Calculated properties

- aqueous-phase scission of the molybdenum–oxygen bond in MoO2(OH)-OMoO2OH (a molecular model for MoO3) by H3PO4, 4 further explicit waters, etchant at 1 mol/L, a path on which the metal first binds the new group: PBE0-D3(BJ)/SMD//B3LYP-D4 (remark: this method missed its lab check; includes the metal's uptake of water; the metal may hold too few waters; forms with a further bridge, which can be much lower, were left out) G_rel of the product complex (25 °C, reference: infinitely separated reactants) -2.8 kJ mol⁻¹
- aqueous cleavage of the In-O bond of In(OH)2(H2O)-OGa(OH)2(H2O) (a cluster model of an oxide of In, Ga, Zn or Sn, such as IGZO or ITO) by H2O2 (keeping its O-O bond), 3 further explicit waters, etchant at 1 mol/L, a path on which the metal first binds the new group: PBE0-D3(BJ)/SMD//B3LYP-D4 (remark: this method missed its lab check; includes the metal's uptake of water; the metal may hold too few waters; forms with a further bridge, which can be much lower, were left out) G_rel of the product complex (25 °C, reference: infinitely separated reactants) -20.4 kJ mol⁻¹
- aqueous cleavage of the Si-O bond of Si(OH)3-OGe(OH)3 (a cluster model of SiGe's oxide) by HF with HCl, 3 further explicit waters, etchant at 1 mol/L, its parts already together, associative path: ωB97M-V/SMD//B3LYP-D4 (remark: this method missed its lab check) G_rel of the product complex (25 °C, reference: infinitely separated reactants) -7.2 kJ mol⁻¹
- hydrolysis of the Si–N bond in the silicon nitride cluster model SiF3-NHSi(OH)3 by water in aqueous solution, 3 further explicit waters, in pure water, associative path: PBE0-D3(BJ)/SMD//B3LYP-D4 (remark: this method missed its lab check) G_rel of the product complex (25 °C, reference: infinitely separated reactants) -53.2 kJ mol⁻¹
- aqueous Al-O scission with H2O2 as the etching species (no O-O cleavage, AlF2(H2O)-OAl(OH)2(H2O) cluster for Al2O3), 3 further explicit waters, etchant at 1 mol/L, a path on which the metal first binds the new group: ωB97M-V/C-PCM//B3LYP-D4 (remark: this method missed its lab check; includes the metal's uptake of water; the metal may hold too few waters; forms with a further bridge, which can be much lower, were left out) G_rel of the product complex (25 °C, reference: infinitely separated reactants) -14.0 kJ mol⁻¹
- aqueous-phase scission of the silicon–oxygen bond in Si(OH)F2-OSiH3 (a molecular model for SiO2) by H3PO4, no further explicit waters, etchant at 1 mol/L, associative path: r2SCAN-D4/SMD//B3LYP-D4 (remark: this method missed its lab check) G_rel of the product complex (25 °C, reference: infinitely separated reactants) 33.0 kJ mol⁻¹